First-principles data

SevenNet-l3i5 (machine-learned potential) run on beta-Sn3N4 (space group P63/m) (remark: without LO-TO splitting) finished: highest zone-center phonon frequency = 709 cm⁻¹
rev-vdW-DF2 run on Pt3AlPb2I2 (space group Imm2) finished: volume = 26.4 Å³ per atom